Simulation summary

## B$_2$CIr$_2$La (100) [I4/mmm, tetragonal], 3.8 Å film
vdW-DF-cx results
work function Φ: 3.9 eV

## SrZnSi [P63/mmc], Ga substituting for Si, 1 in 8
r2SCAN+D3(BJ) results
average DOS within approximately ±0.4 eV of the Fermi level: 0.260 states/eV per atom

## Ag$_2$HgSe$_2$SnTe$_2$ [Fmm2, orthorhombic]
DFT-LDA results
average DOS within approximately ±0.4 eV of the Fermi level: 0.176 states/eV per atom

## AlAuCuMn [F$\bar{4}$3m, cubic]
PBEsol+DMFT results
largest long-lived d-shell local moment in the paramagnetic state: 3.493 μB
largest instantaneous d-shell magnetic moment: 3.632 μB

## Fe6IrAl [C2/m]
DFT (PBEsol) results
mean atomic volume: 12 Å³ per atom

## KBaSb [F-43m]
DFT-LDA results
computed band gap: 1.0 eV

## YAu8Al2 [C2/m]
hybrid DFT (HSE06) results
remark: doubtful: it includes the strain energy of another functional's geometry
E$_{form}$: -0.4 eV atom⁻¹

## CNSc$_3$Sn [P$\bar{3}$m1, trigonal], neutral Sc vacancy (VSc) (next to 6 N), 36-atom cell, from the pure elements
vdW-DF-C09 results
remark: doubtful: it includes the strain energy of another functional's geometry
ΔE$_f$: 4.9 eV